Computed values

cubic CdS(110) grown on B1 KI(110)
functional: r2SCAN+rVV10 with HSE06 band edges
VBO (film relative to the substrate): 0.743 eV
CBO (film relative to the substrate): -1.86 eV